DFT results

rev-vdW-DF2 run on adsorbed O3 on bare Cu(110), molecular adsorption, coverage 0.93 nm⁻² (remark: the same calculation in r2SCAN+rVV10 missed its lab check; at best metastable, as a reacted form is lower in r2SCAN+rVV10) finished: adsorption energy, defined as E(adsorbate/surface) − E(surface) − E(free adsorbate) = -3.20 eV
ωB97M-V//r2SCAN+rVV10 run on Sn(NMe2)4 adsorbed on fluorinated bixbyite Y2O3(111), with 3.1 bridging F per nm², molecular adsorption, coverage 0.52 nm⁻² (remark: not checked against measurements) finished: adsorption energy, defined as E(adsorbate/surface) − E(surface) − E(free adsorbate) = -2.44 eV
rev-vdW-DF2//r2SCAN+rVV10 run on Ti(NMe2)4 adsorbed on GaN(0001), with OH on three in four of the top Ga atoms and H2O on the rest, molecular adsorption, coverage 0.95 nm⁻² (remark: not checked against measurements; the slab has an unscreened polarization field; the surface is metastable, as it has a lower form; at best metastable, as a reacted form is lower in r2SCAN+rVV10) finished: adsorption energy, defined as E(adsorbate/surface) − E(surface) − E(free adsorbate) = -0.64 eV
RPBE//rev-vdW-DF2 run on adsorbed Cl on O-precovered (9.6 nm⁻²) Ni-terminated δ-Ni2Si(100) (cell axes ordered b < a < c), supercell area of 1.05 nm² (remark: the same calculation in rev-vdW-DF2 missed its lab check on clean surfaces; the surface itself rearranges; the layer rearranges into a lower form than its reference; may include a further rebuilding of the surface) finished: energy of adsorption (negative = exothermic) = -2.69 eV, adsorption energy penalty vs. the clean surface (positive = weaker binding) = 0.39 eV
HSE06-D3//r2SCAN+rVV10 run on SiHCl3 on a free-standing WSe2 monolayer, molecular adsorption, coverage 0.66 nm⁻² (remark: not checked against measurements) finished: adsorption energy, defined as E(adsorbate/surface) − E(surface) − E(free adsorbate) = -0.64 eV
RPBE-D3//r2SCAN+rVV10 run on clean monoclinic HfO2(001) substrate after H2 adsorption, molecular adsorption, coverage 0.95 nm⁻² (remark: the surface is metastable, as it has a lower form) finished: adsorption energy, defined as E(adsorbate/surface) − E(surface) − E(free adsorbate) = -0.15 eV
optB88-vdW//rev-vdW-DF2 run on Cl-precovered Mo(321) (7.2 Cl per nm²) with adsorbed Al(CH3)3, supercell area of 1.11 nm² (remark: the same calculation in rev-vdW-DF2 missed its lab check on clean surfaces; an adsorbed state may be short-lived) finished: energy of adsorption (negative = exothermic) = -0.45 eV, adsorption energy penalty vs. the clean surface (positive = weaker binding) = 1.92 eV
optB88-vdW//rev-vdW-DF2 run on CH3 adsorbed on Rh(111) precovered with 2.5 Me-amd per nm², 1.57 nm² cell, Me-amd: N,N'-dimethylacetamidinate (remark: the same calculation in rev-vdW-DF2 missed its lab check on clean surfaces) finished: energy of adsorption (negative = exothermic) = -1.96 eV
RPBE//rev-vdW-DF2 run on Ru(tmm)(CO)3 adsorbed on Al-terminated RuAl(100) precovered with 3.1 CH3CH(CH2)CH3 per nm², 1.61 nm² cell, tmm: trimethylenemethane (remark: the same calculation in rev-vdW-DF2 missed its lab check on clean surfaces) finished: energy of adsorption (negative = exothermic) = 1.55 eV, adsorption energy penalty vs. the clean surface (positive = weaker binding) = 1.80 eV
HSE06-D3//r2SCAN+rVV10 run on ClF3 adsorbed on fluorinated bixbyite In2O3(111) with 3.4 bridging F per nm², molecular adsorption, coverage 0.56 nm⁻² (remark: not checked against measurements; partly dissociated, with a bond stretched by over 18%; at best metastable, as a reacted form is lower in r2SCAN+rVV10) finished: adsorption energy, defined as E(adsorbate/surface) − E(surface) − E(free adsorbate) = -1.20 eV
optB88-vdW//rev-vdW-DF2 run on AlCl3 adsorbed on the CH2CHCH2-precovered (3.3 nm⁻²), Al/Co-terminated CoAl(110) surface, supercell area of 0.91 nm² (remark: the same calculation in rev-vdW-DF2 missed its lab check on clean surfaces) finished: energy of adsorption (negative = exothermic) = -2.30 eV
r2SCAN+rVV10//rev-vdW-DF2 run on WF6 adsorbed on (112)-oriented, Si-terminated tetragonal WSi2 after prior adsorption of 18.5 W atoms/nm², supercell area of 1.24 nm² (remark: the same calculation in rev-vdW-DF2 missed its lab check on clean surfaces; an adsorbed state may be short-lived; it may split as it lands; the layer is metastable) finished: energy of adsorption (negative = exothermic) = -5.66 eV
RPBE-D3//r2SCAN+rVV10 run on CoCp2 adsorbed on Si(100)-(2×1), with one F on each dimer atom, coverage 0.85 per nm², intact (remark: not checked against measurements; the gap nearly closes, so it's sensitive to the cell and method) finished: adsorption energy, defined as E(adsorbate/surface) − E(surface) − E(free adsorbate) = -1.09 eV
r2SCAN+rVV10 run on SiMe2(NMe2)2 adsorbed on bare InP(110), molecular adsorption, coverage 0.68 nm⁻² (remark: this method missed its lab check) finished: adsorption energy, defined as E(adsorbate/surface) − E(surface) − E(free adsorbate) = -1.22 eV
RPBE//rev-vdW-DF2 run on Al(CH3)2Cl adsorbed on the Al-terminated Al3Ti(110) surface pre-covered by 15.0 F nm⁻², supercell area of 1.4 nm² (remark: the same calculation in rev-vdW-DF2 missed its lab check on clean surfaces; the surface itself rearranges; the layer rearranges into a higher form than its reference, and a lower one may exist; the layer has a lower arrangement that the search missed; may include a further rebuilding of the surface) finished: energy of adsorption (negative = exothermic) = -0.34 eV
RPBE//rev-vdW-DF2 run on SiH2Cl2 adsorbed on silicon-terminated RhSi(011) with the MnP structure (lattice axes b < a < c) and a precoverage of 10.1 F per nm², supercell area of 1.58 nm² (remark: the same calculation in rev-vdW-DF2 missed its lab check on clean surfaces; the surface itself rearranges; the layer rearranges into a lower form than its reference; the layer has a lower arrangement that the search missed; may include a further rebuilding of the surface) finished: energy of adsorption (negative = exothermic) = 0.35 eV
rev-vdW-DF2 run on SiH4 adsorbed on the CO-precovered (3.4 nm⁻²), Co/Si-terminated CoSi(100) surface, supercell area of 1.17 nm² (remark: this method missed its lab check on clean surfaces; it may split as it lands) finished: energy of adsorption (negative = exothermic) = -1.23 eV
optB88-vdW//rev-vdW-DF2 run on NiCp2 adsorbed on Ni/Si-terminated NiSi(111) precovered with 5.2 Cl per nm², supercell area of 1.54 nm² (remark: the same calculation in rev-vdW-DF2 missed its lab check on clean surfaces; the layer rearranges into a higher form than its reference, and a lower one may exist; the search may have missed a lower arrangement of the layer) finished: energy of adsorption (negative = exothermic) = -1.30 eV, adsorption energy penalty vs. the clean surface (positive = weaker binding) = 0.61 eV
r2SCAN+rVV10//rev-vdW-DF2 run on MoH2Cp2 adsorbed on Si-terminated tetragonal MoSi2(112) precovered with 19.4 Mo per nm², supercell area of 1.65 nm² (remark: the same calculation in rev-vdW-DF2 missed its lab check on clean surfaces; an adsorbate's ring lies on the surface, and has nearly left its metal; an adsorbed state may be short-lived) finished: energy of adsorption (negative = exothermic) = -4.92 eV
optB88-vdW//rev-vdW-DF2 run on CH3CHNCH3 adsorbed on Al/Cu-terminated θ-CuAl2(101) (remark: the same calculation in rev-vdW-DF2 missed its lab check) finished: energy of adsorption (negative = exothermic) = -1.44 eV, ΔEf (vs. CH4(g), NH3(g), H2(g)) = 1.97 eV
optB88-vdW//rev-vdW-DF2 run on N(CH3)3 adsorbed on Al-terminated Ni2Al3(10-11) (remark: the same calculation in rev-vdW-DF2 missed its lab check) finished: energy of adsorption (negative = exothermic) = -1.15 eV, ΔEf (vs. CH4(g), NH3(g), H2(g)) = 1.46 eV
optB88-vdW//rev-vdW-DF2 run on [CH3][N]1[SiH]2[N]([CH3])[C]12[CH3] adsorbed on Ni(111) (remark: the same calculation in rev-vdW-DF2 missed its lab check; some starts fell apart, so it may be short-lived) finished: energy of adsorption (negative = exothermic) = -3.55 eV, E_f (vs. CH4(g), NH3(g), SiH4(g), H2(g)) = 1.76 eV
rev-vdW-DF2//r2SCAN+rVV10 run on N2H4 adsorbed on hydroxylated wurtzite ZnO(0001), with 5.6 bridging OH per nm², coverage 0.92 per nm², intact (remark: not checked against measurements; the slab has an unscreened polarization field; a bond of the surface opens) finished: adsorption energy, defined as E(adsorbate/surface) − E(surface) − E(free adsorbate) = -1.57 eV
r2SCAN+rVV10 run on CO adsorbate on hydroxylated monoclinic ZrO2(-111) with surface densities of 2.3 nm⁻² terminal OH, 2.3 nm⁻² bridging OH and 2.3 nm⁻² H2O, molecular adsorption, coverage 0.75 nm⁻² (remark: not checked against measurements) finished: adsorption energy, defined as E(adsorbate/surface) − E(surface) − E(free adsorbate) = -0.49 eV
ωB97M-V//r2SCAN+rVV10 run on N atom adsorbed on the amorphous Ta2O5 surface at 4.7 OH/nm², surface concentration 0.79E14 cm-2 (remark: not checked against measurements; one small patch, and a learned potential made the glass; the surface is metastable, as it has a lower form; a bond of the surface opens) finished: adsorption energy, defined as E(adsorbate/surface) − E(surface) − E(free adsorbate) = -1.38 eV, adsorption energy E_ads, with ½ E(N2) as the adsorbate reference = 3.62 eV
rev-vdW-DF2 run on Cl-precovered Ru(0001) (5.9 Cl per nm²) with adsorbed NH3, supercell area of 1.02 nm² (remark: this method missed its lab check on clean surfaces) finished: energy of adsorption (negative = exothermic) = -1.43 eV, adsorption energy penalty vs. the clean surface (positive = weaker binding) = -0.24 eV
r2SCAN+rVV10 run on RuCp2 adsorbed on bare GaSb(110), coverage 0.63 per nm², intact (remark: this method missed its lab check) finished: adsorption energy, defined as E(adsorbate/surface) − E(surface) − E(free adsorbate) = -0.67 eV
rev-vdW-DF2//r2SCAN+rVV10 run on acetylacetone (enol) adsorbed on amorphous Si3N4 with 4.3 F and 4.3 NH per nm², coverage 0.86 per nm², intact (remark: not checked against measurements; one small patch, and a learned potential made the glass; the surface is metastable, as it has a lower form) finished: adsorption energy, defined as E(adsorbate/surface) − E(surface) − E(free adsorbate) = -0.75 eV
r2SCAN+rVV10//rev-vdW-DF2 run on Ir(acac)(CO)2 adsorbed on Ir(211) precovered with 1.6 acac per nm², 1.82 nm² cell, acac: acetylacetonate (remark: the same calculation in rev-vdW-DF2 missed its lab check on clean surfaces; the layer rearranges into a higher form than its reference, and a lower one may exist; the layer has a lower arrangement that the search missed; the search may have missed a lower arrangement of the layer) finished: energy of adsorption (negative = exothermic) = -4.08 eV, adsorption energy penalty vs. the clean surface (positive = weaker binding) = 1.02 eV
r2SCAN+rVV10 run on clean (111) surface of silver with adsorbed chlorotrimethylsilane, molecular adsorption, coverage 0.87 nm⁻² (remark: this method missed its lab check) finished: adsorption energy, defined as E(adsorbate/surface) − E(surface) − E(free adsorbate) = -0.54 eV
r2SCAN+rVV10//rev-vdW-DF2 run on AlI3 on Al/Sc-terminated Al3Sc(111) with 8.6 preadsorbed Cl atoms/nm², supercell area of 1.16 nm² (remark: the same calculation in rev-vdW-DF2 missed its lab check on clean surfaces) finished: energy of adsorption (negative = exothermic) = -0.83 eV
rev-vdW-DF2 run on HCl adsorbate on RuSi(110) in the CsCl structure, terminated by both Ru and Si, carrying 8.2 preadsorbed Cl per nm², supercell area of 0.97 nm² (remark: this method missed its lab check on clean surfaces; the surface itself rearranges; the layer has a lower arrangement that the search missed; the search may have missed a lower arrangement of the layer) finished: energy of adsorption (negative = exothermic) = -0.23 eV